When a surface Al atom (bonded to F and 3 O; 1.6 Å below the adsorbate-free surface's top heavy atom) beside intact adsorbed H2O on Al₂O₃ (amorphous, 7.2 surface F per nm²) (coverage 0.90 × 10¹⁴ cm⁻²) is calculated with r²SCAN on r²SCAN+rVV10 geometries (remark: one small patch, and a learned potential made the glass; the surface is metastable, as it has a lower form; a bond of the surface opens), the Bader charge of Al (ground state) is 2.49 e and the Bader charge of Al (with the core hole, counting its charge) is 2.95 e.